Simulation summary

Task: estimate the PBEsol ΔSCF on r²SCAN+rVV10 geometries result for a surface Al atom (bonded to 5 O; 1.4 Å below the adsorbate-free surface's top heavy atom) beside the adsorbed product of the step O-H* + MoCl5 → O-MoCl4* + HCl on hydroxyl-terminated α-Al2O3(0001) at a bridging OH coverage of 15.3 nm⁻² (coverage 0.73 per nm²) (remark: its lab check passed, but had no case like this; its calibration, in a metal, may not carry over; the product may have lower forms).
Answer: Al 2p3/2 BE (vs. E_vac of the adsorbate-free surface, one-point calibration to experiment) 77.63 eV